Calculated properties

[r2SCAN+rVV10] Ca₂Sb₂S₅ (P2₁/c, No. 14), neutral vacant antimony site: M_tot(with vacancy) − M_tot(pristine) = 1 μB
[r2SCAN meta-GGA] MnSc3O6 (R-3), neutral O vacancy: M_tot(with vacancy) − M_tot(pristine) = 2 μB
[r2SCAN meta-GGA] LaThPd6 (P4/mmm), neutral Pd vacancy: M_tot(with vacancy) − M_tot(pristine) = 0.00 μB
[r2SCAN+rVV10] zinc fluorosilicate (ZnSiF₆) (R3̄, No. 148), neutral vacant silicon site: M_tot(with vacancy) − M_tot(pristine) = 2 μB
[r2SCAN meta-GGA] CuSi₂P₃ (Cc, No. 9), neutral vacant copper site: M_tot(with vacancy) − M_tot(pristine) = 0.00 μB
[r2SCAN meta-GGA] Ho₂Os₂Al (Immm, No. 71), neutral vacant aluminum site (remark: 4f moments left out): M_tot(with vacancy) − M_tot(pristine) = 0.00 μB
[r2SCAN meta-GGA] pyrochlore Y₂Mn₂O₇, neutral vacant yttrium site: M_tot(with vacancy) − M_tot(pristine) = -3 μB
[r2SCAN+rVV10] AgCu3In4Te8 (P1), neutral Te vacancy: M_tot(with vacancy) − M_tot(pristine) = 0.00 μB
[r2SCAN+rVV10] Bi₃O₂S₃ (I4/mmm, No. 139), neutral vacant bismuth site: M_tot(with vacancy) − M_tot(pristine) = 0.00 μB
[r2SCAN meta-GGA] Ho₂HfPt₉ (P4/mmm, No. 123), neutral vacant holmium site (remark: 4f moments left out): M_tot(with vacancy) − M_tot(pristine) = 0.00 μB
[r2SCAN+rVV10] Y6GaTe3S2 (C2/m), neutral Ga vacancy: M_tot(with vacancy) − M_tot(pristine) = 0.00 μB
[r2SCAN+rVV10] Cs₂Ge₂S₅ (C2/c, No. 15), neutral vacant sulfur site: M_tot(with vacancy) − M_tot(pristine) = 0.00 μB
[r2SCAN meta-GGA] RbBi₄Se₇ (C2/m, No. 12), neutral vacant selenium site: M_tot(with vacancy) − M_tot(pristine) = 0.00 μB
[r2SCAN+rVV10] nevskite (BiSe) (P-3m1), neutral Bi vacancy: M_tot(with vacancy) − M_tot(pristine) = 0.00 μB
[r2SCAN meta-GGA] Ti8O2N3 (C2/m), neutral N vacancy: M_tot(with vacancy) − M_tot(pristine) = 0.00 μB
[r2SCAN meta-GGA] BaAg₃Al₅ (Cmcm, No. 63), neutral vacant aluminum site: M_tot(with vacancy) − M_tot(pristine) = 0.00 μB
[r2SCAN+rVV10] Th5RuSb3 (P63/mcm), neutral Ru vacancy: M_tot(with vacancy) − M_tot(pristine) = 0.05 μB
[r2SCAN meta-GGA] cubic BiMn₇O₁₂, neutral vacant oxygen site: M_tot(with vacancy) − M_tot(pristine) = 2 μB
[r2SCAN meta-GGA] rhombohedral KNbO3 (R3m), neutral O vacancy: M_tot(with vacancy) − M_tot(pristine) = 0.96 μB
[r2SCAN+rVV10] ZrSbSe (C2/m, No. 12), neutral vacant zirconium site: M_tot(with vacancy) − M_tot(pristine) = 0.00 μB
[r2SCAN meta-GGA] Ba₆Ni₅O₁₅ (R32, No. 155), neutral vacant oxygen site: M_tot(with vacancy) − M_tot(pristine) = 0.00 μB
[r2SCAN+rVV10] rhombohedral antimony(III) telluride (R3̄m, No. 166), neutral vacant tellurium site: M_tot(with vacancy) − M_tot(pristine) = 0.00 μB
[r2SCAN+U] sodium cobalt pyrophosphate (Na₂CoP₂O₇) (P4̄2₁m, No. 113), neutral vacant oxygen site: M_tot(with vacancy) − M_tot(pristine) = 0.00 μB
[HSE06 hybrid DFT] ilmenite cadmium metastannate, neutral vacant oxygen site: M_tot(with vacancy) − M_tot(pristine) = 0.00 μB
[r2SCAN meta-GGA] Cu9In11Se20 (I-4), neutral In vacancy: M_tot(with vacancy) − M_tot(pristine) = 0.00 μB
[r2SCAN meta-GGA] wurtz-stannite Cu₂HgSiS₄, neutral vacant copper site: M_tot(with vacancy) − M_tot(pristine) = 0.00 μB
[r2SCAN meta-GGA] Zr₃Ru₄Ga (P4/mmm, No. 123), neutral vacant ruthenium site: M_tot(with vacancy) − M_tot(pristine) = 0.00 μB
[r2SCAN+U] sarcopside-type nickel(II) phosphate, neutral vacant oxygen site: M_tot(with vacancy) − M_tot(pristine) = 0.00 μB
[r2SCAN meta-GGA] BaSr₂Ag (Pnma, No. 62), neutral vacant strontium site: M_tot(with vacancy) − M_tot(pristine) = -4.03 μB
[r2SCAN meta-GGA] MnAl4 (I4/m), neutral Mn vacancy: M_tot(with vacancy) − M_tot(pristine) = 3.25 μB
[r2SCAN+U] MgVO₂ (R3̄m, No. 166), neutral vacant oxygen site: M_tot(with vacancy) − M_tot(pristine) = 0.00 μB
[DFT (PBEsol)] CaPtGe (Pnma), neutral Ca vacancy: M_tot(with vacancy) − M_tot(pristine) = 0.00 μB